Compound	Functional	Remark	Bond dissociation energy at 0 K [eV]
removal of one oxygen atom from an isolated VO(NH2)3 molecule to leave V(NH2)3	r²SCAN-D4//ωB97X-D3(BJ)	not checked against measurements	6.81